Computed values

Within SCAN+rVV10, lithium scandium telluride (LiScTe2) (Pmma) (remark: doubtful: it includes the strain energy of another functional's geometry) is found to have an energy relative to the P-3m1 order of 68.09 meV/atom.
Within r²SCAN, ZrTaCSn (P63mc) (remark: doubtful) is found to have an energy relative to the P-3m1 order of 0.071 meV/atom.